monoclinic UV<sub>2</sub>O<sub>8</sub> (C2/m) / derived from perturbation theory for the dielectric response (r2SCAN) / maximum principal-axis Born charge Z* for V: 7.86 e / largest principal refractive index: 2.70